Relaxed structures from a DFT study of interstitial O near the interface of amorphous Al2O3 on amorphous InGaZn4O7

They can include metastable forms and reference structures, such as a clean host or a free molecule. Learned potentials proposed many of the starting structures, and made any amorphous part.

A periodic cell (Al104Ga22In22O311Zn88, charge -2), relaxed in HSE06:
547
Lattice="11 11 0 -11 11 0 0 0 25.5228" pbc="T T T"
Zn 3.574 4.395 0.039
Al -7.373 12.347 0.026
Al 3.629 12.354 0.011
Zn 3.575 15.399 0.032
Zn 0.561 1.336 0.182
O -2.433 7.763 0.164
Zn 0.562 12.34 0.185
O -5.48 14.88 0.17
O 5.522 14.885 0.16
O -2.429 18.76 0.17
Al -0.304 4.588 0.323
Al -0.3 15.589 0.328
Zn 2.241 6.982 0.36
Zn -0.477 7.909 0.418
Zn -5.908 8.638 0.358
Zn 5.095 8.632 0.36
Zn 2.243 17.984 0.363
Zn -0.474 18.905 0.428
Ga -4.343 11.504 0.493
Ga 6.656 11.5 0.495
O -3.984 9.736 0.561
O 7.021 9.733 0.56
In -3.42 5.828 0.655
In -3.416 16.826 0.664
O -7.794 8.844 0.767
O 3.209 8.846 0.761
O 2.994 5.617 1.419
O -4.994 7.204 1.411
O 6.012 7.2 1.419
Zn -2.376 13.299 1.426
Zn 8.622 13.292 1.425
O 2.997 16.616 1.416
O -7.04 12.854 1.686
O 3.953 12.863 1.675
O -0.565 1.548 1.82
O -0.565 12.55 1.821
O -3.237 3.977 2.049
O -0.131 4.479 2.105
O 0.865 7.603 2.083
In -3.259 8.452 2.097
In 7.748 8.454 2.099
O -4.122 12.361 2.1
O 6.869 12.358 2.103
O -3.232 14.988 2.057
O -0.129 15.479 2.109
O 0.866 18.6 2.088
In -5.287 14.191 2.268
In 5.711 14.191 2.259
Zn 4.46 6.519 2.377
Zn 4.461 17.523 2.375
O -2.361 6.579 2.534
Zn 1.358 5.705 2.563
Zn -8.642 8.908 2.606
Zn 2.363 8.913 2.6
Zn 1.364 16.702 2.565
O -2.336 17.592 2.55
Zn -0.267 10.885 2.802
Zn 10.731 10.892 2.807
O -1.476 9.357 2.934
O -1.471 20.364 2.932
O -9.32 10.688 2.996
O 1.679 10.694 2.955
Ga -7.953 11.958 3.038
Ga 3.043 11.959 3.026
Zn 0.324 2.794 3.143
Zn 0.328 13.79 3.146
O 4.841 4.861 3.305
O 4.851 15.868 3.3
Zn -0.525 7.69 3.522
Zn -0.529 18.689 3.528
In -2.089 4.819 3.631
O -7.221 7.911 3.611
O 3.78 7.912 3.608
O -4.061 9.576 3.619
O 6.942 9.577 3.618
In -2.071 15.825 3.639
O 2.17 2.453 3.77
O -6.605 11.014 3.833
O 4.385 11.02 3.831
Zn -4.697 11.641 3.85
O 2.171 13.447 3.777
Zn 6.285 11.645 3.854
O -5.421 13.528 4.346
O 5.552 13.546 4.349
O 1.931 5.474 4.442
Zn -5.726 8.932 4.435
Zn 5.285 8.918 4.436
O 1.948 16.457 4.438
Ga -2.382 9.995 4.578
Ga 8.619 10.004 4.575
In 3.42 14.848 4.639
O -0.825 3.38 4.663
In 3.387 3.868 4.654
O -0.809 14.383 4.673
Zn -5.272 5.694 4.834
O 10.252 11.148 4.782
O -0.759 11.152 4.768
Zn -5.272 16.7 4.83
O 0.873 8.36 4.855
O 0.887 19.354 4.856
O -1.069 6.286 4.994
O -1.046 17.281 5.018
Zn 2.575 7.338 5.064
Zn 2.582 18.313 5.065
O -3.445 5.008 5.278
Zn -10.057 10.28 5.289
Zn 0.903 10.279 5.333
O 7.656 11.417 5.347
O -3.436 16.023 5.271
O -3.346 11.402 5.36
O -4.697 7.355 5.545
O 6.3 7.354 5.557
In 0.347 4.816 5.719
O -2.117 8.6 5.75
Zn 4.214 11.433 5.724
Zn -6.754 11.464 5.716
In 0.372 15.82 5.728
O -2.105 19.6 5.733
Ga -2.927 6.844 5.897
Zn -1.608 12.548 5.917
Zn 9.388 12.536 5.936
Ga -2.925 17.855 5.903
O -6.361 15.605 6.073
O 4.626 15.616 6.086
O -5.932 9.732 6.192
O 5.089 9.737 6.175
O -8.605 11.212 6.185
O 2.37 11.202 6.203
In -4.571 14.21 6.177
In 6.424 14.194 6.198
O 1.766 3.554 6.612
In -0.319 7.882 6.588
In -0.31 18.899 6.593
O 1.792 14.585 6.652
O 3.196 7.78 6.83
O 3.219 18.73 6.833
Zn -4.39 10.793 6.916
Zn 6.602 10.818 6.904
Zn 1.496 1.645 7.012
O -5.643 12.449 7.008
O 5.329 12.448 6.998
Zn 1.507 12.658 7.031
O -2.833 13.456 7.137
Zn -5.701 8.126 7.235
O 8.161 13.438 7.163
Zn 5.272 8.148 7.251
O 0.492 6.127 7.405
O 0.635 9.502 7.39
Zn -8.237 9.586 7.436
O 0.534 17.146 7.42
O 0.705 20.478 7.404
Zn 2.691 9.594 7.498
O -0.324 1.456 7.577
O -0.33 12.487 7.558
O -2.303 6.891 7.709
O -2.288 17.918 7.714
Zn 4.676 5.099 7.981
Zn 4.669 16.1 7.977
Zn 2.299 6.766 8.191
O -4.745 15.044 8.185
O 6.237 15.03 8.198
Zn 2.312 17.771 8.219
O 6.695 9.645 8.431
Ga 1.939 3.833 8.486
O -5.423 6.746 8.529
O 5.585 6.763 8.544
O -4.27 9.634 8.453
Zn -1.308 13.863 8.545
Ga 1.968 14.822 8.519
Zn -1.303 2.836 8.577
Zn -0.043 10.84 8.608
Zn -6.77 12.184 8.569
Zn 4.239 12.183 8.593
Zn 0.015 21.815 8.609
O -8.468 13.106 8.835
O 2.525 13.088 8.822
Zn -4.011 13.37 8.804
O 3.054 5.143 8.928
Zn -3.712 5.607 8.872
O -7.181 10.302 8.909
O 3.797 10.303 8.937
Zn 6.99 13.38 8.856
Zn -3.708 16.617 8.853
Zn -0.778 5.684 8.99
Zn -0.748 16.712 8.977
In -2.699 8.49 9.121
In 8.215 8.492 9.136
O 3.091 16.125 9.083
O -2.211 15.468 9.347
O 0.366 3.969 9.407
O -2.244 4.433 9.385
O 0.395 14.988 9.424
O 9.473 10.069 9.622
O -1.563 10.13 9.668
O 2.228 7.788 9.769
O 2.353 18.729 9.835
O -5.33 12.42 9.927
O 5.685 12.367 9.942
Zn -5.306 10.244 10.109
Zn 5.641 10.201 10.109
O -2.45 13.046 10.077
O 8.57 12.994 10.098
O -9.855 10.925 10.212
O 1.106 10.947 10.172
O -0.603 7.117 10.268
O -0.512 18.099 10.296
O -3.497 7.088 10.398
Zn 5.451 7.186 10.436
Zn -5.508 7.257 10.397
O -3.488 18.042 10.418
In -8.165 9.596 10.673
In 2.788 9.58 10.698
Ga 8.531 11.3 10.778
Ga -2.448 11.378 10.837
In -8.86 12.665 10.903
In 2.082 12.658 10.915
Ga 1.061 7.238 11.047
Ga -2.574 14.67 11.122
Ga 1.137 18.215 11.082
Ga -2.59 3.649 11.174
O -6.251 8.837 11.23
O 4.701 8.79 11.239
Zn -0.256 9.928 11.343
O 7.19 10.248 11.313
O 3.644 14.13 11.293
Zn 3.483 16.034 11.288
Zn -0.265 20.778 11.26
Zn 0.363 4.376 11.408
O -3.863 10.452 11.413
Ga 5.366 13.427 11.435
Ga -5.612 13.493 11.388
O -7.328 14.149 11.427
O -4.386 14.889 11.395
O 6.585 14.863 11.391
Zn 0.408 15.391 11.397
Zn -2.023 17.928 11.718
Zn -2.071 6.986 11.755
O -7.524 11.308 11.771
O -1.424 4.934 11.887
O 3.248 11.241 11.884
O -1.402 15.923 11.854
Zn 3.459 4.978 12.017
O -6.078 6.139 11.955
O 1.164 8.795 12.015
O 1.211 19.787 12.024
O 0.693 2.577 12.073
O 1.617 5.764 12.068
O 4.989 6.127 12.051
O 9.788 11.228 12.118
O -1.167 11.441 12.127
O 1.729 16.737 12.076
O 0.738 13.653 12.153
O -1.599 8.73 12.606
O -1.599 19.608 12.632
O -2.455 2.54 12.836
Zn -4.54 5.306 12.797
Ga -0.78 1.767 12.925
O -2.506 13.617 12.904
Zn -4.477 16.293 12.852
Zn 4.666 7.837 13.042
Zn -6.283 7.858 12.988
Zn -3.281 9.592 13.045
Zn 7.742 9.573 13.047
O 5.383 12.583 13.064
Ga -0.776 12.957 13.109
O -5.402 12.67 13.158
Al 3.984 11.506 13.434
Al -6.933 11.562 13.379
O -3.039 6.386 13.521
O -2.96 17.253 13.649
Zn 0.014 8.711 13.701
Zn 0.017 19.617 13.685
Zn -1.215 5.466 13.809
Zn -1.286 16.332 13.812
O 2.917 7.474 13.891
O 2.987 18.584 13.888
Zn 1.583 2.855 14.115
O 3.076 4.562 14.12
Al 1.817 5.952 14.105
O 6.325 8.29 14.125
O -4.712 8.393 14.104
Ga -3.833 13.39 14.141
Zn 1.618 13.741 14.138
Al 2.063 17.064 14.062
O -7.912 12.682 14.205
Zn 4.505 14.031 14.216
Zn -6.592 14.144 14.207
O 2.846 15.422 14.233
O 0.272 17.722 14.246
O 0.535 4.527 14.316
O 4.212 9.941 14.331
O -6.802 10.056 14.325
O 0.207 6.945 14.419
O 3.127 12.597 14.441
O -0.366 14.824 14.399
O -4.706 15.047 14.401
O 6.292 15.12 14.411
O -0.013 1.573 14.538
O 0.177 12.329 14.476
Ga 7.849 14.067 14.493
O -3.794 10.671 14.632
O -9.794 9.806 14.732
O 7.246 10.554 14.667
O 1.278 9.726 14.829
Al 2.828 8.884 14.931
Al -8.197 9.017 14.905
O -1.819 4.119 15.02
Al -3.476 7.363 14.955
Al -3.407 18.348 14.993
Al 5.771 9.747 15.257
Al -5.249 9.808 15.261
Al -10.656 11.174 15.516
Al 0.417 11.069 15.589
O -3.158 12.883 15.804
O -1.957 18.93 15.836
Al -0.268 3.942 15.921
O -2.138 8.003 15.896
O 7.823 12.882 15.926
O -1.237 10.489 15.996
O 9.745 10.515 15.983
Al -2.853 11.168 16.003
Al 8.104 11.182 16.021
O 4.361 16.708 16.043
O 1.851 16.995 15.993
O 4.477 5.708 16.09
O 1.976 6.044 16.054
Al -0.187 14.826 16.118
Al 3.021 15.431 16.14
Al -5.016 15.775 16.087
Al 5.928 15.821 16.107
Al 0.235 17.73 16.059
O 1.596 3.326 16.236
Al 3.069 4.467 16.166
O -4.213 6.416 16.211
Al 0.367 6.761 16.19
O -6.358 14.232 16.196
O 4.653 14.262 16.22
O 1.538 14.294 16.285
O -4.025 17.35 16.296
O -7.859 8.519 16.539
O 3.188 8.444 16.596
O -5.659 11.2 16.563
O 5.358 11.161 16.573
O -0.887 16.473 16.594
O 6.252 8.847 16.719
O -4.781 8.903 16.712
O -0.724 5.581 16.805
Al -1.22 20.034 16.95
Al -1.263 9.009 16.976
O -10.012 11.611 17.003
O -3.579 15.143 17.031
O 0.365 19.229 17.029
O -3.609 4.215 17.098
O 0.362 8.287 17.099
O 0.956 11.574 17.103
Al 4.915 12.78 17.148
Al -6.122 12.789 17.174
O -1.1 13.916 17.244
O -1.016 3.034 17.258
Al 3.529 6.524 17.409
Al 3.532 17.47 17.44
Al 1.657 2.088 17.49
Al 1.676 13.035 17.539
Al -2.98 13.548 17.536
Al -2.471 16.425 17.519
Al -2.326 5.356 17.576
Al 8.061 13.616 17.57
O -3.262 10.961 17.738
Al -4.541 7.454 17.775
Al 6.437 7.468 17.844
Al 1.959 8.705 17.845
O 7.749 10.884 17.758
Al 1.942 19.695 17.803
O 3.151 4.747 17.965
Al -4.931 10.226 17.971
Al 6.077 10.213 17.978
O -7.69 12.567 17.963
O 3.339 12.563 17.968
O 3.098 15.732 17.952
O -4.787 13.325 18.256
O 6.232 13.315 18.265
O -5.955 6.587 18.458
O 5.025 6.615 18.49
O -3.186 6.585 18.561
O 2.421 7.224 18.629
O -3.211 17.613 18.627
O 2.44 18.237 18.609
O -1.482 9.449 18.694
O -1.433 20.429 18.676
O -8.809 10.061 18.846
O 2.241 10.06 18.879
O 1.134 13.954 18.947
O 1.178 2.951 18.954
O 8.911 12.861 19.014
Al -0.707 3.103 19.069
O -4.939 8.827 19.111
O 6.055 8.832 19.131
O -2.154 12.884 19.063
Al -0.767 14.095 19.086
O -1.816 15.585 19.085
O -1.82 4.549 19.166
Al -2.046 11.129 19.238
Al 8.963 11.112 19.22
Al -7.691 11.361 19.247
O -5.929 11.113 19.315
O 5.094 11.116 19.329
Al 3.344 11.369 19.272
Al 2.547 4.191 19.49
Al 2.535 15.189 19.504
Al -5.233 14.106 19.748
Al 5.767 14.106 19.741
O -4.539 4.7 20.089
O 1.168 5.301 20.078
Al -5.787 5.944 20.088
Al 5.21 5.937 20.101
Al -0.969 8.513 20.077
O -7.025 14.115 20.13
O 3.97 14.112 20.13
O -4.53 15.697 20.078
O 1.16 16.314 20.065
Al -0.958 19.495 20.074
Al -2.81 5.636 20.154
O 0.755 8.425 20.19
Al -2.786 16.623 20.155
O 0.765 19.407 20.186
Al 2.049 6.968 20.337
O 10.7 11.237 20.295
O -0.301 11.261 20.29
Al 2.054 17.975 20.325
Al -9.804 10.146 20.44
Al 1.2 10.162 20.447
O -1.654 7.01 20.475
O -1.61 17.98 20.483
Al -5.916 8.647 20.57
Al 5.075 8.641 20.585
O -3.225 10.835 20.569
O 7.793 10.839 20.566
O 3.59 16.587 20.636
O 3.593 5.581 20.66
Al -4.891 11.339 20.82
Al 6.127 11.338 20.831
O -8.53 11.412 20.809
O 2.47 11.438 20.817
O -0.428 3.023 20.931
O -0.46 14.049 20.935
O -7.647 8.335 20.974
O 3.348 8.331 20.988
O -5.122 7.159 21.206
O 5.874 7.156 21.22
O -5.079 13.053 21.161
O 5.924 13.056 21.161
Al 0.594 4.359 21.418
Al 0.579 15.382 21.412
O -1.473 20.181 21.647
Al -0.234 1.433 21.665
O -1.466 9.2 21.656
O -5.67 9.996 21.661
O 5.332 9.995 21.664
Al -0.243 12.45 21.666
Al -6.725 13.628 21.86
Al 4.289 13.623 21.858
O -2.62 5.564 22.034
O 2.191 14.781 22.035
O -2.618 16.552 22.028
O 2.206 3.762 22.053
O 1.857 6.642 22.143
O 1.858 17.646 22.134
Al -1.961 7.305 22.193
Al -2.576 10.505 22.234
Al 8.436 10.503 22.228
Al -1.953 18.3 22.193
O -10.028 10.068 22.386
O 0.97 10.086 22.388
Al 3.297 5.333 22.514
O -1.748 12.147 22.534
O 9.26 12.143 22.538
Al 3.294 16.338 22.501
Al -8.635 11.32 22.596
Al 2.362 11.333 22.604
Al -7.998 8.068 22.74
Al 3.003 8.063 22.75
O -7.026 12.151 22.791
O 3.976 12.154 22.798
O -6.27 15.075 22.832
O 4.726 15.079 22.823
O 1.083 1.619 22.936
O 1.077 12.638 22.928
O -0.2 4.815 22.953
O -3.353 7.94 23.015
O 7.654 7.922 23.023
O -4.136 11.316 23.033
O 6.869 11.317 23.02
O -0.202 15.821 22.959
Al -5.008 7.218 23.086
Al 5.993 7.211 23.094
O -6.771 6.822 23.165
O 4.229 6.819 23.183
Al -2.03 4.591 23.335
O -0.549 7.497 23.271
Al -2.033 15.591 23.342
O -0.546 18.493 23.276
Al -0.37 9.312 23.37
Al -5.907 10.572 23.381
Al 5.093 10.567 23.382
O -3.431 14.385 23.407
O 7.569 14.384 23.401
Al -0.364 20.304 23.376
O -7.716 9.841 23.48
O 3.286 9.839 23.479
Al 0.834 6.359 23.646
Al -3.086 12.666 23.556
Al 7.918 12.665 23.553
Al 0.841 17.361 23.647
Al 1.654 3.268 23.768
Al 1.649 14.279 23.759
O 8.989 9.946 23.892
O -2.015 9.954 23.898
Al -4.946 15.214 24.013
Al 6.055 15.219 24.002
O 2.286 5.093 24.089
O -5.233 8.866 24.085
O 5.773 8.864 24.086
O 2.287 16.098 24.08
O -4.453 5.879 24.218
O 1.95 7.871 24.212
O -4.449 16.873 24.227
O 1.956 18.87 24.209
Al -3.288 8.901 24.547
Al 7.717 8.894 24.547
O -7.982 13.741 24.767
O 3.018 13.75 24.753
Al -8.868 9.57 24.988
Al 2.131 9.572 24.985
O 0.396 3.164 25.089
O -1.915 4.748 25.115
O 0.311 9.534 25.084
O -5.942 11.409 25.084
O 5.06 11.409 25.081
O 0.401 14.169 25.091
O -1.912 15.749 25.121
O 0.313 20.53 25.088
O -2.969 12.486 25.278
O 8.028 12.481 25.276
O 0.351 6.155 25.412
O 2.182 11.331 25.438
O 0.358 17.155 25.414
O -8.818 11.323 25.464
